Simulation summary

| crystal | case | functional | remark | in-plane surface stress τ in the direction of the 2.95 Å cell vector (positive in tension) [N/m] | diagonal component of the surface stress tensor perpendicular to the 2.95 Å lattice vector (tension taken as positive) [N/m] | magnitude of the shear component of the surface stress along the 2.95 Å axis [N/m] |
|---|---|---|---|---|---|---|
| free-standing TiO2(110) thin film (rutile, P42/mnm, 8 cation layers) | unpassivated | r2SCAN+rVV10 | not checked against measurements | 1.67 | 2.53 | 0.01 |